Computed values

| formula | symmetry | system | theory | remark | energy of formation [eV] |
|---|---|---|---|---|---|
| stishovite (SiO2) | P42/mnm | neutral Si vacancy, under +1.2% of biaxial strain in the (001) plane, 24-atom cell, Si-rich | PBE | - | 13.38 |
| niobium gallium carbide MAX phase | - | neutral Ga-on-Nb antisite, 32-atom cell, from the pure elements | PBEsol | - | 3.12 |
| trigonal ordered WS$_{1.5}$Se$_{0.5}$ | P3m1, #156 | neutral missing S atom (site 2 of 3), 24-atom cell, from the pure elements | rev-vdW-DF2 | - | 3.46 |
| orthorhombic B2 Nb1 Ti1 | Amm2, #38 | neutral missing Nb atom, 28-atom cell, from the pure elements | rev-vdW-DF2 | doubtful: it includes the strain energy of another functional's geometry | 5.01 |
| hexagonal ordered InSe$_{0.5}$S$_{0.5}$ | P-6m2, #187 | neutral missing In atom (next to 1 In and 3 S), 32-atom cell, from the pure elements | PBE+D3(BJ) | - | 2.92 |
| zinc-blende gallium bismide | - | neutral Ga-on-Bi antisite, 32-atom cell, Ga-rich | r2SCAN | - | 0.50 |
| Si2CGe | P3m1 | neutral Si-on-Ge antisite (site 2 of 2), 32-atom cell, from the pure elements | RPBE | doubtful: it includes the strain energy of another functional's geometry | -0.48 |
| B1 silver monochloride | - | neutral Ag self-interstitial, 32-atom cell, Ag-rich | WC | doubtful: it includes the strain energy of another functional's geometry | 1.50 |
| orthorhombic Al1 As1 Ga5 Sb5 | Pmm2, #25 | neutral Ga-on-Sb antisite (site 5 of 5), 24-atom cell, from the pure elements | r2SCAN | doubtful: it includes the strain energy of another functional's geometry | 1.24 |
| TiTaRe2 | Fm-3m | neutral Ti-on-Ta antisite, 32-atom cell, from the pure elements | revTPSS | doubtful: it includes the strain energy of another functional's geometry | 0.22 |
| hexagonal Mo1 Nb1 S8 W2 | P-6m2, #187 | neutral W self-interstitial, 36-atom cell, from the pure elements | vdW-DF | doubtful: it includes the strain energy of another functional's geometry | 3.85 |
| monoclinic YNbO$_{4}$ (yttrium orthoniobate) | P2/c, #13 | neutral Y-on-Nb antisite, 24-atom cell, from the pure elements | PBE | - | 3.70 |
| Pb2SnTiO6 | P4mm | neutral Sn-on-Ti antisite, 40-atom cell, from the pure elements | PBEsol | - | 4.87 |
| orthorhombic Hf1 O4 Sn1 | Cmmm, #65 | neutral missing O atom (next to 2 Hf and 1 Sn), under -0.75% of biaxial strain in the (001) plane ({001} on the underlying tetragonal axes), 24-atom cell, from the pure elements | SevenNet-0+D3(BJ) (machine-learned potential) | - | 5.24 |
| hexagonal Be2 Br1 N2 Y1 | P-6m2, #187 | neutral missing N atom, 24-atom cell, from the pure elements | r2SCAN | - | 3.27 |
| t-zirconium(IV) oxide | - | neutral Li in an interstitial position, 24-atom cell, O-rich | PBEsol | - | 1.70 |
| Li2Si | R-3m | neutral Li vacancy (13-fold site), 24-atom cell, Si-rich | PBEsol | - | 0.91 |
| Zr | Fm-3m | neutral H interstitial, 27-atom cell, from the pure elements | SevenNet-l3i5 (machine-learned potential) | - | -0.35 |
| rhombohedral Pt1 Te1 | R-3m, #166 | neutral N in an interstitial position, 28-atom cell, Te-rich | LDA | doubtful: it includes the strain energy of another functional's geometry | 2.33 |
| BaI2 | P31m | neutral I vacancy (4-fold site), 27-atom cell, Ba-rich | PBEsol | doubtful: it includes the strain energy of another functional's geometry | 0.55 |
| trigonal Ge2 In1 Sb1 Se5 | P3m1, #156 | neutral Ge self-interstitial, 36-atom cell, from the pure elements | LDA | doubtful: it includes the strain energy of another functional's geometry | 0.06 |
| TiGeO4 | P-421m | neutral O interstitial, 24-atom cell, from the pure elements | RPBE | doubtful: it includes the strain energy of another functional's geometry | 2.74 |
| Mg2CdZn3S6 | P3m1 | neutral Zn vacancy (site 3 of 3), 36-atom cell, from the pure elements | PET-OMat-S (machine-learned potential) | - | 3.85 |
| rhombohedral Al1 As2 B1 | R3m, #160 | neutral As-on-Al antisite, 28-atom cell, from the pure elements | PET-OMat-S (machine-learned potential) | - | 1.99 |
| cubic Ag1 Mg2 Zn1 | Fm-3m, #225 | neutral Zn-on-Mg antisite, 32-atom cell, from the pure elements | PET-MAD-S 1.6 (machine-learned potential) | - | 0.40 |
| tetragonal Ba3 O7 Zr2 | I4/mmm, #139 | neutral missing O atom (site 3 of 3), 24-atom cell, from the pure elements | MACE-MPA-0 (machine-learned potential) | - | 6.02 |
| cubic trilithium bismuthide | - | neutral missing Bi atom, 32-atom cell, Li-rich | PBEsol | - | 0.87 |
| trigonal ordered ZnS$_{0.5}$Se$_{0.5}$ | P3m1, #156 | neutral Zn self-interstitial, 36-atom cell, from the pure elements | PBEsol | - | 2.64 |
| monoclinic SrTiO$_{3}$ (strontium titanium trioxide) | Pm, #6 | neutral O self-interstitial, 30-atom cell, from the pure elements | r2SCAN | doubtful: it includes the strain energy of another functional's geometry | 1.71 |
| Ge3SiO8 | P2/m | neutral Si-on-Ge antisite (site 2 of 2), 48-atom cell, from the pure elements | r2SCAN | - | -3.05 |
| tetragonal Ga2 S2 Te1 | I4$_{1}$md, #109 | neutral Cu in an interstitial position, 30-atom cell, from the pure elements | PBEsol | - | 1.29 |
| 2H-gallium monophosphide | - | neutral P self-interstitial, 36-atom cell, Ga-rich | MACE-MPA-0 (machine-learned potential) | - | 3.42 |